Simulation summary

formula; system; functional; remark; (+3/+2) charge transition level above the a-Al2O3 VBM [eV]
an O vacancy with added S near the interface of amorphous Al2O3 on amorphous SiO2; 0.6 Å into the amorphous Al2O3 from interface 1; TASK; "one site in one model; one charge is only metastable; the glass itself may hold the carrier; includes a wider rearrangement of the stack; its depth differs with its charge; the same calculation in HSE06 missed its lab check"; -0.43